* ZnSeSC2O6F6 (R3): r2SCAN+D3(BJ) theoretical density 3.018 g/cm³, mean nearest-neighbour (NN) spacing 1.471 angstrom, lattice constant a 4.992 angstrom, unit-cell edge length c 31.39 angstrom, average distance between S and its 3 nearest neighbours 1.456 angstrom, average distance between Se and its 3 nearest neighbours 1.630 angstrom
* PtRh$_3$ (P4/mmm): PET-OMat-S (machine-learned potential) mean atomic volume 14.4 Å³/atom